DFT results

PBEsol gives Si: the Si(001) surface with 2 O and 4 H added, and 2 Si removed, structure d40ba4 an energy referenced to the starting point of -5.05 eV.